Simulation summary

When the (100) IrSbS surface (space group Pmn21) (slab thickness = 9.6 Å) is calculated with SCAN, the electron work function is 5.12 eV.

We ran PBEsol on the (101) Ru2LaP2 surface (space group I4/mmm) (slab thickness = 11.3 Å) and found that its electron work function is 4.69 eV.

We ran r2SCAN on the (10-10) surface of lithium-intercalated graphite (LiC6) (slab thickness = 14.9 Å) and found that its electron work function is 5.69 eV.

We ran PBEsol on neutral antisite Au on the Se sublattice (4-fold site) in a sheet of InAuSe2 (calculated in a cell of 36 atoms) (remark: doubtful) and found that its electron work function is 4.61 eV.

When the (101) CuO surface (space group P42/mmc) (slab thickness = 7.7 Å) is calculated with PW91, the electron work function is 5.51 eV. Measurements on CuO (C2/c) find a work function of 5.34 eV (photoelectric threshold of semiconductor, surface possibly not fully clean).

We ran PBEsol on the (10-10) Sn2AuPd2Ag surface (space group P-3m1) (slab thickness = 16.1 Å) (remark: doubtful: the cells may differ in a second way, such as a distortion that only some of them made, so their differences needn't come from the stated change) and found that its electron work function is 4.61 eV.

When the (11-20) NiCoVSi3 surface (space group R3m) (slab thickness = 5.7 Å) is calculated with PW91, the electron work function is 4.48 eV.

When a (001)-oriented film of CaSi (slab thickness of about 10 Å) is calculated with PBE, the electron work function is 3.45 eV.

We ran LDA on the (0001) Sn3Pt2 surface (space group P63/mmc) (slab thickness = 19.5 Å) and found that its electron work function is 4.23 eV.

When the (001) surface of HfTa2Ge2Si4 (space group C222) (13.4 Å film) is calculated with PBEsol, the electron work function is 4.31 eV.

When the (001) surface of rock-salt ScS (space group Fm-3m) (10.3 Å film) is calculated with PBE, the electron work function is 2.79 eV.

We ran LDA on the (010) TiWSi2 surface (space group P-6m2) (slab thickness = 8.9 Å) and found that its electron work function is 3.81 eV.

When a (111)-oriented film of CoSi2 (slab thickness of about 9 Å) is calculated with PBEsol, the electron work function is 5.20 eV.

When the (001) S-Al2CuMg surface (slab thickness = 10.6 Å) is calculated with BLYP, the electron work function is 3.63 eV.

We ran LDA on a (110) film of Cu (about 10 Å thick, with Ni for the outermost Cu) (remark: doubtful) and found that its electron work function is 4.39 eV.

When a (10-10)-oriented film of Zn (~12 Å thick, outermost Zn replaced by Ag) is calculated with PBEsol, the electron work function is 4.83 eV.